[r²SCAN] Y interface diffusion at the Rh(111) ∥ α-quartz SiO2(0001) CSL interface (O-terminated), 13:4 surface unit cells, twist angle 13.9°, in-plane strain in SiO2 of -1.5% and -1.5% (remark: this method missed its lab check; an idealized interface): ΔE_sub of Y relative to the most stable Y state there = 0.04 eV, energy of the Y–vacancy complex on Rh sites above the most stable Y configuration there = 0.00 eV
[r²SCAN] fluorite calcium fluoride, hydrogen at an interstitial site, total spin moment of 0 μB in the +1 charge state and 1 μB in the 0 charge state (remark: one charge is never the lowest (negative U)): configuration-coordinate difference ΔQ between the q = +1 and q = 0 equilibrium geometries = 4.51 amu^½ Å, maximum displacement of any atom between the q = +1 and q = 0 geometries = 1.92 Å
[HSE06] zinc-blende SiGe [F-43m], vanadium at an interstitial site, an ordered alloy, charge +2, spin 3/2, about Td symmetry, nucleus: Si with 4 Ge at 2.39 to 2.47 Å and 1 V at 2.51 Å, 2.51 Å from the atom with the most spin, mean of 4 alike (remark: the isotropic part lacks core polarization): ²⁹Si principal hyperfine coupling constant (smallest in magnitude) = 16.2 MHz, ²⁹Si A-tensor principal component of second-largest magnitude = 16.2 MHz, largest-magnitude principal component of A(²⁹Si) = 16.6 MHz
[r²SCAN on HSE06 geometries] tetragonal rutile tin dioxide, substitutional osmium on the tin site, charge +1, spin 3/2, about D2h symmetry: total spin population on the O atoms = 0.92 electrons, total spin population on the Os atoms = 2.01 electrons, total spin population on the Sn atoms = 0.06 electrons
[r²SCAN+rVV10] ferroelectric Pca2_1 ZrO2(001) film sandwiched between Mo(110) electrodes under short-circuit conditions, 8 cation planes thick, bcc Mo strained to fit the film, abrupt single-domain model, polarization counted from cubic fluorite, with 1/2 H added for each outermost cation at its top interface, polarized away from the top interface (remark: the same calculation in HSE06 missed its lab check): conduction-band offset from the electrode Fermi level (P away from the interface) = 1.56 eV, electron barrier height for polarization directed toward the interface = 1.40 eV, hole barrier height for polarization directed away from the interface = 2.85 eV, hole Schottky barrier height with polarization pointing toward the interface = 3.01 eV
[ωB97M-V/C-PCM//B3LYP-D4] aqueous cleavage of the Si-O bond of Si(OH)3-OPO(OH)2 (a cluster model of phosphosilicate glass) by F⁻ with NH4⁺, explicit solvation by 3 extra waters, 1 molar etchant in preassociated form, associative channel (remark: this method missed its lab check; the change with temperature is unreliable): log10 of the Eyring rate constant per bond (s⁻¹) at 80 °C and 1 M preassociated etchant = 7.9
[RPBE//rev-vdW-DF2] decomposition of surface-bound CN into carbon and N adatoms on Pt(111) (remark: the saddle has no imaginary mode on a rigid slab; a much lower path may exist): activation energy from the adsorbed reactant = 1.85 eV
[LAK on r²SCAN geometries] amorphous In-Ga-Zn oxide (In:Ga:Zn = 2:3:1), Ga atom (bonded to 4 O; 3.07 Å from the defect) at interstitial H (charge +1; as a hydroxyl; nearest metals Zn at 2.5 Å, In at 2.7 Å, Zn at 2.7 Å, In at 2.8 Å and Ga at 3.1 Å) (remark: such values missed their lab check; a learned potential made the glass; includes a lasting rearrangement of the glass): ⁷¹Ga quadrupole coupling C_Q (eQV_zz/h) = -9.7 MHz
[HSE06] 4H-silicon carbide, pair made of a vacancy on the carbon sublattice and hydrogen at an interstitial site, C_k site, net magnetic moment 0 μB when the charge is +1 and 1 μB when it is 0 (remark: such energies were too low in their lab check): classical (Franck-Condon) emission energy for radiative electron capture at charge +1 = 0.75 eV, Franck-Condon photoionization energy for electron release from charge 0 = 1.62 eV, vertical PL energy, valence band hole captured by the defect at q = 0 = 1.52 eV, vertical excitation energy from the VBM to the defect level, initial charge state +1 = 2.39 eV
[HSE06 ΔSCF] o-Hf0.5Zr0.5O2(100) on a-SiO2, O atom (bonded to 1 Si at 1.59 Å and 1 Hf at 2.03 Å with an angle of 100°; 4.5 Å from the defect's centre; 0.8 Å into the amorphous SiO2 from the interface) at an O vacancy (charge 0; 0.4 Å into the orthorhombic Hf0.5Zr0.5O2 from the interface) in a stack (remark: atoms' shifts narrowly missed their lab check; one small model of the interface; the alloy is an ordered stand-in; includes this model's interface dipole): O 1s core-level shift vs. the average line in pristine orthorhombic Hf0.5Zr0.5O2 = -0.35 eV
[rev-vdW-DF2] clean TiN(100) surface, ordered monolayer of the sulfonic acid C4H10O3S (R-SO3H → RSO3* + ½ H2, R = butyl), packing density 3.74 molecules/nm², 1 per supercell: no. of gauche bonds in tails = 0 per cell, avg. no. of bonds to substrate = 2 per molecule, mean molecule–substrate oxygen–titanium bond distance = 2.08 Å
[r²SCAN on r²SCAN+rVV10 geometries] 2H-phase MoSe2 (P63/mmc) with 6.25% substitution of Te for Se (dopant density 2.0×10²¹ cm⁻³), layered bulk crystal, periodic neutral dopants, pristine r2SCAN+rVV10 cell, no SOC (remark: not checked against measurements): change in energy on doping of the lowest level arising from the conduction band edge splitting = -0.041 eV, spectral weight of the lowest sublevel of the split CBM = 85 %, dopant-induced shift of the second-lowest CBM sublevel = 0.031 eV, spectral weight carried by the second-lowest level arising from the conduction-band-edge splitting = 7 %
[ωB97X-D3(BJ)] the reactant complex of the gas-phase abstraction NbH3Cp2 + NH2 → NbH2Cp2 + NH3, doublet: length of the Nb–H bond that is cleaved in the reaction = 1.73 Å, Nb–H Mayer BO (bond cleaved in the reaction) = 0.86, r(N–H) for the bond made in the reaction = 3.00 Å, bond order (Mayer) of the N–H bond formed on going from reactants to products = 0.00
[DD-PBE0 on HSE06 geometries] aluminum nitride, pair made of substitutional oxygen on the nitrogen site and substitutional zirconium on the aluminum site, charge +1, spin 1/2, about Cs symmetry, nucleus: Al with 4 N at 1.86 to 1.90 Å, 3.19 Å from the atom with the most spin, mean of 2 alike (remark: the isotropic part lacks core polarization): ²⁷Al isotropic hyperfine coupling constant = 15.1 MHz, axial part b of the aluminum-27 hyperfine interaction (A∥ = A_iso + 2b) = 1.19 MHz
[RPBE ΔSCF on r²SCAN+rVV10 geometries] p(2×1)-O/W(110) (0.5 ML, threefold hollow), surface W atom (bonded to O and 10 W, and to In of the adsorbate; 1.2 Å below the adsorbate-free surface's top heavy atom; one of 2 alike) beside the adsorbed product of the step InMe3 → InMe2* + Me*, adsorbate coverage of 0.88 per nm² (remark: its lab check passed, but had no case like this; the product may have lower forms): binding energy of the W 4f7/2 photoemission line (zero at the Fermi level, calibrated using one measured line) = 31.42 eV, W 4f7/2 binding energy shift relative to the substrate peak = 0.02 eV
[G0W0@ωB97X-D3(BJ)//ωB97X-D3(BJ)] gaseous Ga(C5Me5)Me2, name: dimethyl(pentamethylcyclopentadienyl)gallium (remark: not checked against measurements): binding energy of occupied level 2, counted from the highest, with levels of like energy grouped = 9.6 eV, binding energy of occupied level 3, counted from the highest, with levels of like energy grouped = 10.7 eV, binding energy of occupied level 4, counted from the highest, with levels of like energy grouped = 11.4 eV, binding energy of occupied level 5, counted from the highest, with levels of like energy grouped = 12.2 eV, binding energy of occupied level 6, counted from the highest, with levels of like energy grouped = 13.3 eV, binding energy of occupied level 7, counted from the highest, with levels of like energy grouped = 13.7 eV